With HSE06, we obtain for the (111) face of PdBi2O4 (P4/ncc) (top layer half a layer of Bi, then O, O, BiPdO, O, half a layer of Bi and O, from the bulk band edges) a valence band maximum below the vacuum level of 4.37 eV.
With DD-RSH-CAM, we obtain for a substitutional C impurity at the O site (CO) in WBaO4 (P21/c) (atomic position 4e: 0.22, 0.73, 0.55) a transition level (4+/3+) above E_v of 3.69 eV, a transition level (4+/3+) below E_c of 2.85 eV, a donor level (1+/0) above E_v of 4.25 eV, a donor level (1+/0) below E_c of 2.29 eV, a transition level (0/2-) above E_v of 4.54 eV and a transition level (0/2-) below E_c of 2.00 eV.
Calculations on a random substitutional alloy of Mn0.062Sn0.938S (Pnma) with r2SCAN+rVV10 yield a mean atomic volume of 24.3 Å³/atom.
Calculations on a neutral Ir-site vacancy (VIr) in IrLa3 (Pnma) (Ir-rich chemical potentials) with r2SCAN yield an unrelaxed formation energy E_f of 2.56 eV and a change in total magnetic moment of -0.5 μB.
With r2SCAN, we obtain for the (111) face of B20 SnRh (top layer half a layer of Sn, then 3 Rh) an electron work function of 4.59 eV.
Calculations on an As-on-Ga antisite (AsGa) in luzonite-type GaIn3As4 (P-43m) with r2SCAN+rVV10 with HSE06 band edges yield a no. of unpaired e⁻ (charge +2) of 0.00, a no. of unpaired e⁻ (charge +1) of 1 and a no. of unpaired e⁻ (charge 0) of 0.00.
With r2SCAN with HSE06 band edges, we obtain for a substitutional O impurity at the As site (OAs) in SnBeAsP (I212121) a no. of unpaired e⁻ (charge +1) of 0.00, a no. of unpaired e⁻ (charge 0) of 1, a no. of unpaired e⁻ (charge -1) of 0.00 and a no. of unpaired e⁻ (charge -2) of 1.
Calculations on the (01-12) face of B6P (R-3m) (top layer B, then 2 B) with r2SCAN yield a γ_surf of 2.71 J/m2.